Computed values

Task: estimate the DFT code (r²SCAN) result for F/3C-SiC(111) (Si face).
Answer: IE 8.54 eV

Task: estimate the VASP (HSE06) result for the Si(111) surface with 2/3 ML of H and 1/3 ML of Sb.
Answer: IE 5.13 eV and electron affinity (E_vac − EC) 3.96 eV

Q: What does HSE06 give for C-face 3C-SiC(111) terminated with 2/3 ML CN and 1/3 ML P under −2.5% strain?
A: The IE is 10.8 eV and the electron affinity (E_vac − EC) is 8.72 eV.

Task: estimate the HSE06 result for I/OH-functionalized Si(111) (I:OH = 2:1, ε = +1%).
Answer: IE 5.43 eV

Q: What does HSE06 give for the (111) surface of diamond fully terminated with equal numbers of chlorine, fluorine and hydrogen atoms?
A: The IE is 6.74 eV and the electron affinity (E_vac − EC) is 1.43 eV.

Task: estimate the HSE06 result for ⅓ CH3 + ⅓ F + ⅓ H on Si(111) at +2% strain.
Answer: IE 5.07 eV and electron affinity (E_vac − EC) 4.08 eV

Task: estimate the HSE06 result for C-face 3C-SiC(111) with a 1:1:1 mixed CN/F/P termination.
Answer: IE 9.96 eV and electron affinity (E_vac − EC) 7.74 eV

Task: estimate the HSE06 result for a (111) diamond face strained by −0.7% with hydrogen on two thirds of its sites and OH on the rest.
Answer: IE 4.42 eV